Crystal  Symmetry  Theory  Result
Sr2Rh4GaGe3  P-4m2  r2SCAN meta-GGA  reflectance (λ = 450 nm) 52 %; reflectance (λ = 550 nm) 52 %; reflectance (λ = 633 nm) 59 %; reflectance (λ = 650 nm) 61 %
Rb$_3$Y$_2$ThS$_6$  C2/m, #12  r²SCAN+rVV10  perceptual lightness L* 42; redness (a*) -4; CIELAB b* -6; colour coordinate C* (CIELAB) 7
RbTlMnBr$_6$  P$\bar{3}$1c, #163  r²SCAN+U+rVV10  volume 34.9 Å³/atom
ZnBrCl  Cmc2$_1$, #36  r²SCAN+rVV10  energy above hull (E$_{hull}$) 3 meV per atom; cohesive energy of the solid 2.71 eV atom⁻¹; mass density 3.71 g/cc
SrSnI$_4$  C2/m, #12  r²SCAN+rVV10  electron band mass 0.46 mₑ
MgRuZn  Imma, #74  r2SCAN meta-GGA  EFG V$_{zz}$ (Mg) -0.79 ×10²¹ V/m²; electric field gradient asymmetry η at the magnesium nucleus 0.47; magnitude of the Mg quadrupole coupling constant 3.79 MHz; position of the highest-frequency peak in the magnesium NQR spectrum 1.09 MHz; EFG V$_{zz}$ (Ru) 7.07 ×10²¹ V/m²; electric field gradient asymmetry η at the ruthenium nucleus 0.82
FeNiRh$_6$  P4/mmm, #123  r2SCAN meta-GGA  unscreened Drude plasma frequency ħω_p 6.31 eV; lowest of the three principal unscreened plasma energies 6.14 eV; lowest plasmon energy 8.84 eV; quasi-static Q$_{LSPR}$ (−ε$_1$/ε$_2$) at 633 nm 0.71; solar absorptivity of the opaque material 22 %; luminous transmittance T$_{lum}$ for a 10 nm thin film 11 %
TlSrPS$_4$  Pnma, #62  r²SCAN+rVV10  electron DOS effective mass 0.42 mₑ; conduction band effective density of states N$_c$ at 300 K 6.8e+18 cm⁻³; energy difference between the first and second conduction bands 0.50 eV; hole mass 1.2 mₑ; m$_{dh}$* 2.9 mₑ; effective DOS N$_v$ (T = 300 K) 1.2e+20 cm⁻³